Calculated properties

Crystal, Space group, Theory, ε∞ (r2SCAN)
Sc₂(CN₂)₃, "R-3c, No. 167", r²SCAN, 4.33
CdInPS, "Pmn2₁, No. 31", r²SCAN, 7.37
CaSnTe₂, "P4/nmm, No. 129", r²SCAN, 20.57
double perovskite Ba₂CaMoO₆, -, r²SCAN, 4.45
HgCd(SCN)₄, "I-4, No. 82", r²SCAN, 3.43
Ca₂H₂(CN₂), "P-3m1, No. 164", r²SCAN, 3.38
NaAlSeS, "Pna2₁, No. 33", r²SCAN, 3.94
rhombohedral SrUO₄, -, r²SCAN, 5.62
Sr₃O₂I₂, "C2/m, No. 12", r²SCAN, 3.65
KInTe₂, "I4/mcm, No. 140", r²SCAN, 6.87
Cs₂BrClF₂, "Cmmm, No. 65", r²SCAN, 2.69
BeCN₂, "Pc, No. 7", r²SCAN, 4.26